We ran HSE06 on C54 TiGe2 (Fddd) (with a the shortest axis and c the longest) (remark: not checked against measurements) and found that its ballistic conductance per unit area across the (111) plane is 0.523 ×10¹⁵ S/m² and its mean ballistic G/A, averaged over all planes is 0.513 ×10¹⁵ S/m². When ZrBeSi (P63/mmc) (r2SCAN structure) is calculated with r²SCAN with spin–orbit coupling, the ballistic conductance per unit area across the (0001) plane is 0.175 ×10¹⁵ S/m², the ballistic conductance per unit area across the (101̄0) plane is 0.164 ×10¹⁵ S/m², the ballistic conductance per unit area across the (112̄0) plane is 0.162 ×10¹⁵ S/m² and the ballistic conductance per unit area across the (101̄1) plane is 0.167 ×10¹⁵ S/m². When low-temperature Ni₃Sn₂ (r²SCAN geometry, b < a < c setting) is calculated with HSE06, the ballistic conductance per unit area across the (111) plane is 0.532 ×10¹⁵ S/m². When Li2Tl (Cmcm) (r2SCAN structure, axes a < c < b) is calculated with r²SCAN with spin–orbit coupling, the ballistic conductance per unit area across the (001) plane is 0.526 ×10¹⁵ S/m², the ballistic conductance per unit area across the (100) plane is 0.443 ×10¹⁵ S/m², the ballistic conductance per unit area across the (010) plane is 0.296 ×10¹⁵ S/m², the ballistic conductance per unit area across the (110) plane is 0.434 ×10¹⁵ S/m², the ballistic conductance per unit area across the (101) plane is 0.478 ×10¹⁵ S/m² and the ballistic conductance per unit area across the (011) plane is 0.496 ×10¹⁵ S/m².